When orthorhombic KTi6Ru6Al2Bi2 (space group Amm2) is calculated with DFT-r2SCAN, the volume is 19 Å³/atom.
We ran DFT-r2SCAN on pyrochlore-type tungsten(VI) oxide and found that its formation energy is -2.3 eV/atom. In the lab, WO3 (P21/c) shows a formation enthalpy of -201.45 kcal/mol (298 K, yellow form).
We ran DFT-r2SCAN on the (0001) face of hexagonal In2Ta3S6 (space group P-62m) (remark: on (0001), next to In) and found that its barrier to splitting gaseous H2 in r2SCAN is 2.36 eV, its transition-state energy for splitting H2 in r2SCAN is 2.36 eV and its energy of H2's fragments side by side in r2SCAN is 0.94 eV.
When monoclinic Ba8Bi3AsSe2 (space group P2_1/m) is calculated with DFT-r2SCAN, the bulk modulus is 27 GPa.
When orthorhombic La3AuN (space group Cmcm) is calculated with DFT-PBEsol, the bulk modulus is 66 GPa.
When cubic Zr3Pt (space group Pm-3n) is calculated with DFT-r2SCAN, the shear modulus is 30 GPa and the Young's modulus is 84 GPa.
When CsRh3PtGe3 (space group Cmme) is calculated with DFT-r2SCAN, the volume is 21 Å³/atom.
We ran the study of a defect in DD-RSH-CAM (with r²SCAN+rVV10's lattice and size correction) on the hydrogen interstitial (H(i)) in monoclinic NaSrBiO3 (space group P2_1/c) and found that its interstitial hydrogen's donor level below the conduction-band bottom, by DD-RSH-CAM is 1.60 eV, its defect's acceptor level by DD-RSH-CAM, above the valence-band top is 3.30 eV, its defect's deepest level by DD-RSH-CAM, from the nearer band edge is 1.60 eV and its formation energy of interstitial H⁺ at the valence-band top, from H2 gas, by DD-RSH-CAM is -1.70 eV.
We ran DFT-r2SCAN on a neutral nitrogen-site vacancy (VN) in tetragonal Be5CN2 (space group I-4m2) (N-rich conditions) and found that its formation energy is 5.2 eV.
We ran DFT-HSE06 on In4AsP3 (space group P63mc) and found that its theoretical least direct gap is 1.21 eV and its theoretical band gap with spin-orbit coupling is 1.15 eV.
When monoclinic arsenic monoxide (AsO) (space group P2_1/c) is calculated with r²SCAN+rVV10, the bulk modulus is 28 GPa.
We ran DFT-r2SCAN on orthorhombic Ta3W8N18 (space group Amm2) and found that its shear modulus is 187 GPa and its Young's modulus is 461 GPa.
When the hydrogen interstitial (H(i)) in triclinic MoSeCl (space group P-1) is calculated with the study of a defect (r²SCAN+rVV10, against HSE06's band edges), the defect's formation energy in mid-gap, under the growth that favours it is 2.01 eV.
When hexagonal strontium nickelate (SrNiO3) (space group P6_3/mmc) is calculated with r²SCAN+U, the bulk modulus is 138 GPa.
When orthorhombic BiMg2O2(AsO4) (space group Pnma) is calculated with DFT-r2SCAN, the shear modulus is 46 GPa and the Young's modulus is 119 GPa.
When monoclinic Zr2CuZn2Al (space group C2/m) is calculated with DFT-PBEsol, the net magnetic moment is 0.2 μB/atom.
We ran r²SCAN, against HSE06's band edges on the copper interstitial (Cu(i)) in tetragonal Hf3GeO8 (space group I-42m) and found that its defect's donor level, below the conduction-band bottom is 1.35 eV, its defect's deepest level, from the nearer band edge is 2.61 eV and its defect's acceptor level, above the valence-band top is 4.76 eV.
We ran DFT-r2SCAN on rhombohedral Ni7Ti9O24 (space group R3) and found that its bulk modulus is 179 GPa.
When Zr3Os3BP2 (space group P-62m) is calculated with DFT-PBEsol, the formation energy is -0.9 eV/atom.
When the (11-1) face of monoclinic V7S8 (space group C2/m) is calculated with DFT-r2SCAN, the adsorption energy of whole N2 in r2SCAN is -1.23 eV.
We ran the study of adsorption in HSE06+D4 (starting from r²SCAN+rVV10's structures) on the (100) face of tetragonal silver zinc tin sulfide (Ag2ZnSnS4) (space group I-4) and found that its adsorption energy of O by HSE06+D4 is 1.83 eV, its adsorption energy of S by HSE06+D4 is -0.10 eV and its adsorption energy of O less that of S by HSE06+D4 is 1.93 eV.
When the (0001) surface of Sc2Zr2C2NHF (space group R3m) is calculated with DFT-r2SCAN, the surface energy is 0.2 J/m2.
We ran DFT-HSE06 on tetragonal CdAl2F8 (space group P4_2/n) and found that its theoretical band gap is 7.6 eV.
We ran DFT-r2SCAN on the (10-12) face of Nb4SiC3 MAX phase and found that its work function is 3.6 eV.
When tetragonal KTi4As3O2 (space group P4/mmm) is calculated with DFT-r2SCAN (remark: the magnetic order is undecided), the net magnetic moment is 0.0 μB/atom.
We ran DFT-r2SCAN on orthorhombic Ge2Ru3O10 (space group Cmmm) and found that its density is 6.68 g/cm³, its energy above competing phases is 38 meV/atom, its cohesive energy is 5.08 eV/atom and its states at Fermi level is 0.25 per eV per atom.
We ran r²SCAN+rVV10 on Li2Cr2O7 (space group C2/c) and found that its formation energy is -2.0 eV/atom.
We ran DFT-r2SCAN on rhombohedral HfTaN3 (space group R3c) and found that its density is 11.09 g/cm³, its energy above competing phases is 40 meV/atom and its cohesive energy is 7.25 eV/atom.
When trigonal Ba2NiPt2 (space group P-3m1) is calculated with DFT-r2SCAN, the net magnetic moment is 0.0 μB/atom.
When rhombohedral In2GaAlN4 (space group R3m) is calculated with r²SCAN+rVV10, the volume is 13 Å³/atom.
When cubic antiperovskite Ca3AuN is calculated with r²SCAN+rVV10, the net magnetic moment is 0.0 μB/atom.
When LiNbO3-type ZnSnO3 (space group R3c) is calculated with DFT-HSE06, the energy of the cheapest swap of two unlike atoms is 0.45 eV.